{"compound": "(2×1) phase of H-covered Si(001)", "system": "reaction SiHSiH3(g) + H* → SiH2(SiH3)* (insertion in a surface bond) at a surface Ge atom next to Ge, surface cell area 2.36 nm²", "method": "r2SCAN+rVV10", "length of the new Si-Ge bond in the product [Å]": 2.38, "length of the new Si-H bond in the product [Å]": 1.49}